Calculated properties

We ran optB88-vdW on tetragonal HfMoSn in I4mm and found that its average volume per atom is 19.8 A^3/atom.
When tetragonal YZr<sub>2</sub>N<sub>3</sub> in I4/mmm (under biaxial strain of -1% in the (001) plane) is calculated with r²SCAN, the average volume per atom is 12.6 A^3/atom.
When monoclinic Cu<sub>2</sub>ZnSiS<sub>2</sub>Te<sub>2</sub> in C2 (under biaxial strain of -0.75% in the (001) plane) is calculated with r2SCAN+D4+SOC, the average volume per atom is 21.4 A^3/atom.
We ran HSE on cubic Cs<sub>2</sub>RbAsF<sub>6</sub> in Fm-3m (+0.8% [110] uniaxial strain) and found that its average volume per atom is 21.5 A^3/atom.